First-principles data

Crystal	System	Method	Remark	Result
gallium substituting for aluminum near the interface of amorphous Al2O3 on amorphous In3GaZn2O8	5.1 Å from interface 1 in a-Al2O3, coordinated by 5 O	DFT-HSE06	one site in one model; shallow levels aren't counted	most stable charge state over the full EF range of the a-In3GaZn2O8 bandgap 0.00 e
(110) ZnF2 with one additional ZnF2 unit	ligand transfer F* + AlCl(CH3)2 → CH3* + AlFCl(CH3), which hands CH3 to the added Zn atom (originally bonded to 5 F), A = 1.65 nm² per surface cell	RPBE//r²SCAN+rVV10	r2SCAN+rVV10 missed its lab check on barriers; a higher saddle may lie on the way; a surface atom is also pulled from its site	activation energy Ea, referenced to the adsorbed state 0.20 eV; ΔETS (relative to the separated reactants) -0.91 eV; reverse reaction barrier with the products still adsorbed 0.97 eV
WO3 (amorphous)	one He atom, most favorable site in one cell, center to nearest glass atom 3.51 Å before insertion, shortest contact after insertion 3.50 Å for He–O	r²SCAN on r²SCAN+rVV10 geometries	not checked against measurements; a learned potential made the glass; its cells are open ones, with large voids	insertion energy (from the gas phase, negative when bound) -0.01 eV
rutile (TiO2)	Rh atom occupying a Ti lattice site, charge -1, atom: O with 2 Ti at 1.92 Å and 1 Rh at 2.00 Å, 2.0 Å from the defect	r²SCAN ΔSCF	such values missed their lab check	O 1s core-electron binding energy shift (ΔCEBE) relative to the pristine lattice 0.20 eV; initial-state component of the oxygen 1s XPS chemical shift, referenced to the defect-free host 0.29 eV; final-state contribution to the O 1s core-level shift relative to the perfect crystal -0.09 eV
amorphous Ga2O3	Ga atom (bonded to 4 O and 1 H; to 4 O without the defect; 1.70 Å from the defect) at an O vacancy holding one H (charge +1; as H on metal; the missing O was bonded to 3 Ga; nearest metals Ga at 1.7 Å, Ga at 2.1 Å, Ga at 2.3 Å, Ga at 3.3 Å and Ga at 3.3 Å)	HSE06 on r²SCAN geometries	such values missed their lab check; a learned potential made the glass	C_Q (e²qQ/h) of ⁷¹Ga 16.1 MHz
β-Si3N4(0001) (NH2: 6.0/nm², NH: 6.0/nm²)	reaction N-H* + Mg(EtCp)2 → N-Mg(EtCp)* + EtCpH (first ligand exchange), lateral cell size 1.50 nm²	transition-state theory on r²SCAN+rVV10	this method missed its lab check on barriers	log10 of the rate constant (s⁻¹) for reaction from the adsorbed state at 100 °C -2.8; log10 of the rate constant (s⁻¹) for reaction from the adsorbed state at 200 °C 0.4; log10 of the rate constant (s⁻¹) for reaction from the adsorbed state at 300 °C 2.5; log10 of the rate constant (s⁻¹) for reaction from the adsorbed state at 400 °C 4.0
Sb2Te3	PKA on the Sb sublattice, quintuple-layer tetradymite, 6 bonded Te, 140 atoms at 0 K with the r2SCAN+rVV10 lattice, PKA direction roughly 3° from [000-1], 49° from pointing at a bonded neighbour, its line passing 2.3 Å from the Sb atom 4.0 Å ahead, a single 5.76 eV recoil event	HSE06 on r²SCAN geometries	not checked against measurements	stored energy E_stored of the displacement damage after structural relaxation 2.47 eV
HfSiO4/Si(001) stack	Hf atom (bonded to 5 O at 1.85 to 2.26 Å; 2.2 Å from the defect's centre; 2.0 Å into the amorphous HfSiO4 from the interface) at an O vacancy (charge +2; 2.8 Å into the amorphous HfSiO4 from the interface) in a stack	DFT-HSE06	one small model of the interface	ground-state intrinsic atomic orbital (IAO) charge on the hafnium atom 1.64 e